{"formula": "Sr2FeGaO5", "sg": "Cmc2_1", "case": "temperature: 300 K", "xc": "r2SCAN+U", "frequency below which heat is carried in 100 nm grains (50%) [cm-1]": 71, "frequency below which heat is carried in 100 nm grains (90%) [cm-1]": 228}
{"formula": "α-CoI2", "sg": "P-3m1", "case": "at 300 K", "xc": "r2SCAN+U+rVV10", "frequency below which heat is carried in 100 nm grains (50%) [cm-1]": 52, "frequency below which heat is carried in 100 nm grains (90%) [cm-1]": 88}
{"formula": "olivine Mn2GeS4", "case": "temperature: 600 K", "xc": "DFT-r2SCAN", "frequency below which heat is carried in 100 nm grains (50%) [cm-1]": 49, "frequency below which heat is carried in 100 nm grains (90%) [cm-1]": 114}
{"formula": "Sr3Sc(BO3)3", "sg": "R-3", "case": "temperature: 300 K", "xc": "DFT-r2SCAN", "frequency below which heat is carried in 100 nm grains (50%) [cm-1]": 61, "frequency below which heat is carried in 100 nm grains (90%) [cm-1]": 262}
{"formula": "RbHf2(PO4)3", "sg": "R-3c", "case": "at 300 K", "xc": "DFT-r2SCAN", "frequency below which heat is carried in 100 nm grains (50%) [cm-1]": 67, "frequency below which heat is carried in 100 nm grains (90%) [cm-1]": 209}
{"formula": "BeGeAsP", "sg": "Cc", "case": "temperature: 600 K", "xc": "DFT-r2SCAN", "frequency below which heat is carried in 100 nm grains (50%) [cm-1]": 88, "frequency below which heat is carried in 100 nm grains (90%) [cm-1]": 174}
{"formula": "Rb2SiAs2", "sg": "Ibam", "case": "temperature: 600 K", "xc": "r2SCAN+rVV10", "frequency below which heat is carried in 100 nm grains (50%) [cm-1]": 37, "frequency below which heat is carried in 100 nm grains (90%) [cm-1]": 183}
{"formula": "Y6MnSi2S14", "sg": "P3", "case": "temperature: 600 K", "xc": "DFT-r2SCAN", "frequency below which heat is carried in 100 nm grains (50%) [cm-1]": 47, "frequency below which heat is carried in 100 nm grains (90%) [cm-1]": 112}
{"formula": "CrSbTe", "sg": "P2_13", "case": "temperature: 300 K", "xc": "DFT-r2SCAN", "frequency below which heat is carried in 100 nm grains (50%) [cm-1]": 64, "frequency below which heat is carried in 100 nm grains (90%) [cm-1]": 96}
{"formula": "Ba3Co2RuO9", "sg": "Cm", "case": "temperature: 600 K", "xc": "r2SCAN+U", "frequency below which heat is carried in 100 nm grains (50%) [cm-1]": 65, "frequency below which heat is carried in 100 nm grains (90%) [cm-1]": 265}
{"formula": "BaNb2O3(PO4)2", "sg": "R-3c", "case": "at 300 K", "xc": "DFT-r2SCAN", "frequency below which heat is carried in 100 nm grains (50%) [cm-1]": 84, "frequency below which heat is carried in 100 nm grains (90%) [cm-1]": 418}
{"formula": "Mg3Al2N4", "sg": "C2/c", "case": "at 300 K", "xc": "DFT-r2SCAN", "frequency below which heat is carried in 100 nm grains (50%) [cm-1]": 127, "frequency below which heat is carried in 100 nm grains (90%) [cm-1]": 347}